Computed values

α-AlF₃(011̄2) (CN = 5 site), ligand transfer F* + Al(CH3)3 → CH3* + AlF(CH3)2, which hands CH3 to a top Al atom (originally bonded to 5 F; already with 1 CH3 in place of as many F), 1.92 nm² surface cell
functional: r2SCAN+rVV10
net Bader charge on the reacting F atom at the saddle point: -0.92 e
net Bader charge on the reacting C atom at the saddle point: -0.84 e